Simulation summary

## Zr₃TiC₂Ge₂ [P3m1, trigonal]
PBEsol+DMFT results
largest persistent d-electron local moment in the paramagnet: 0.066 Bohr magnetons
largest equal-time local magnetic moment of any d shell: 1.548 Bohr magnetons
quasiparticle mass renormalisation: 1.029

## Fe₇Co₃ [P3m1, trigonal]
PBEsol+DMFT results
largest persistent d-electron local moment in the paramagnet: 1.580 Bohr magnetons
largest equal-time local magnetic moment of any d shell: 2.317 Bohr magnetons
quasiparticle mass renormalisation: 2.980